pristine TiN(100), Zr atom (in Cl3Zr; bonded to 3 Cl, and to N of the surface) of the adsorbed product of the step ZrCl4 → ZrCl3* + Cl*, θ = 0.86 nm⁻² by RPBE ΔSCF on r²SCAN+rVV10 geometries (remark: its lab check passed, but had no case like this; its calibration, in a metal, may not carry over; the product may have lower forms; less sure for a transition metal in a compound) → Zr 3d5/2 BE (vs. EF, one-point calibration to experiment) 180.21 eV
Si2H6 on clean GaN(10-10), coverage 1.01 per nm², reacted: split into Si2H4 (on N) and 2 × H (on Ga), 2 Si-H bonds opened by ωB97M-V//r²SCAN+rVV10 (remark: not checked against measurements; other products may be lower) → reaction energy for chemisorption from the gas, with reaction at the surface (negative = exothermic) -4.60 eV
gas-phase abstraction by NH2 from Sc(N(CH3)2)3, giving Sc(CH3NCH2)(N(CH3)2)2 + NH3 by r²SCAN-D4//ωB97X-D3(BJ) (remark: the same calculation in ωB97M-V missed its lab check on activation energies; the saddle lies below the separated products) → activation enthalpy ΔH‡ at 298 K for the doublet pathway from isolated reactants -143.2 kJ/mol
OH⁻-induced rupture of the Ge–Ge bond in the model germanium cluster GeH(GeH3)(OH)-GeH3 in water with N(CH3)4⁺ present, 3 extra explicit H2O, [preassociated etchant] = 1 M, associative mechanism by ωB97M-V/C-PCM//B3LYP-D4 (remark: this method missed its lab check; ωB97M-V's barriers for Ge and SiGe are far above those from measured etch rates) → Gibbs energy of activation at 25 °C taken as the largest increase from the reactants or any preceding minimum 53.2 kJ/mol, log10 k (Eyring, per bond, k in s⁻¹, 25 °C, 1 M preassociated etchant) 3.5
single tantalum adatom on gold (111) subjected to 1.5% in-plane biaxial compression by PBEsol (remark: the same calculation in r2SCAN+rVV10 missed its lab check on metal adatoms; the adatom is metastable, as it's lower once it enters or rearranges the surface) → adsorption energy relative to the free atom (negative = bound) -4.902 eV
a shorted capacitor of polar (Pca21) Hf0.5Zr0.5O2 (001) between Ta-ended TaN(111) electrodes, 10 cation planes thick, ordered alloy, rock-salt TaN strained to fit the film, abrupt single-domain model, polarization counted from cubic fluorite by r²SCAN+rVV10 (remark: not checked against measurements) → bulk ⟨Δz⟩ (mean out-of-plane polar cation–anion offset) 0.29 Å
c-SrTiO3:Cl (Pm-3m) with Cl_O on 2.08% of O sites, 1.0×10²¹ cm⁻³, without spin-orbit coupling, periodic arrangement of neutral dopant atoms, undoped bulk r2SCAN cell dimensions by r2SCAN (remark: not checked against measurements; forms that distort the whole host were lower) → free electrons per dopant 1
clean Si(001)-2×1, band of the twist of SiH2 bonded to Cl and Ge (one mode per cell) at the reacting site after the step SiH3Cl(g) → SiH2Cl* + H* (at the two atoms of one dimer (bare Si and bare Ge)), 2.4 nm² cell by rev-vdW-DF2 (remark: not checked against measurements; the product may have lower forms) → surface-normal component of the infrared intensity per cell 1.1 km/mol